Computed values

At the LDA + Kubo-Greenwood on PBEsol geometries level, randomly placed Ni atoms on Al sites in Al3Sc [Pm-3m] (2.9 per 100 lattice sites, or 4% of the Al sites, atoms at rest, averaged over directions) shows a residual resistivity of 25.9 μΩ cm and a residual resistivity per defect concentration of 9.0 μΩ cm per % of sites.